Co2ZrSi2 (I4/mmm), Cd substituting for Co, 25% Cd by DFT-r2SCAN => length of lattice vector a 3.777 Å, cell length c 10.09 Å, average distance from the dopant site to its 4 nearest neighbors 2.461 Å, change in average atomic volume 8.345 %
Ca₃Al₂O₆ (tricalcium aluminate) (I4/mmm), (101) slab, 10.8 Å film by HISS => CBM depth below vacuum 1.46 eV
Hf₄ZrC₅ (I4/mmm), (110) slab, 9.2 Å film by HSE12s => calculated band gap 0.00 eV
RuN₂ (ruthenium dinitride) (Pnnm), substitutional vanadium on the Ru site, 1 in 8 by MS-PBEl => average DOS within approximately ±0.4 eV of the Fermi level 0.411 states/eV per atom, spin polarization near the Fermi level 6.76 %, total spin magnetic moment of the cell 0.658 Bohr magnetons, largest atomic spin magnetic moment 0.952 Bohr magnetons
HgZnS2, (110) film, about 8 Å thick (on the ordered crystal's own axes), with Se for the outermost S by N12-SX => CBM depth below vacuum 3.65 eV
Hg₃Zn₃S₄Se₂ (Pmm2), substitutional Te on the S site (TeS) (site 1 of 4), 1 in 8 by DFT-r2SCAN => calculated largest Eg near the Fermi energy 0.458 eV, calculated occupied-unoccupied gap 0.458 eV
La₄B₂O₄N (Cm) by TPSS (remark: doubtful: it includes the strain energy of another functional's geometry) => ΔHf -2.24 eV per atom
MnSb₄Se₇ (C2/m), neutral Sb monovacancy (VSb) (7-fold site), 36-atom cell by DFT-PBEsol (remark: not the ground state) => calculated occupied-unoccupied gap 0.000 eV
Sc2RuAgC (P4/mmm) by DFT-PBEsol => average DOS within approximately ±0.4 eV of the Fermi level 0.528 states/eV per atom
Ta₂Mo (P-3m1) by MACE-MPA-0 (machine-learned potential) => elastic modulus C44 83.06 GPa, ν_VRH 0.389, aggregate compressional wave velocity VP 4.681 km/s, transverse sound velocity vt of the polycrystalline aggregate 1.996 km/s, θD from the mean sound velocity 259.9 K
CaRh2GaGe (I4mm) by EV93 => average DOS within approximately ±0.4 eV of the Fermi level 0.408 states/eV per atom
GdPdCd (P-62m), substitutional Y on the Gd site (YGd), 11.1% Y by DFT-r2SCAN => average DOS within approximately ±0.4 eV of the Fermi level 0.640 states/eV per atom, spin polarization near the Fermi level 9.96 %, total spin magnetic moment of the cell 60.25 Bohr magnetons, largest atomic spin magnetic moment 7.225 Bohr magnetons